DFT results

Crystal; Space group; Case; Method; Separation between the titanium atom and each of its 4 nearest silicon atoms [angstrom]; Ti–Si bond-stretching stiffness for each of the 4 Si atoms closest to Ti [eV/Å²]; d(Ti–Si) for the 5th–10th nearest Si atoms [angstrom]; Radial spring constant between titanium and the 5th to 10th closest silicon atoms [eV/Å²]
diamond cubic silicon; Fd-3m; Ti in an interstitial position, charge +1, 3 unpaired electrons; r²SCAN; 2.47; 5.6; 2.77; 2.5